First-principles data

At the rev-vdW-DF2 level, *CH₃CHCHC → *CH₂CHCHC + *H over Ru(0001) (remark: not checked against measurements) shows a reaction energy for separately adsorbed reactants and products of -0.43 eV.

At the PBE0-D3(BJ) on r²SCAN+rVV10 geometries level, the reaction Si-C + HF → Si-F + H-C of one molecule with one Si-C bond in non-crystalline SiCN hydrogenated to 39 at.% H (cell formula Si₃₆N₂₂C₂₈H₅₄) (lowest value found among bonds of this type) (remark: the same calculation in r2SCAN+rVV10 missed its lab check on reaction energies; the glass is a bond-switching model) shows a ΔE_r with respect to the isolated gas molecule and the empty glass host (exothermic if < 0) of -2.48 eV.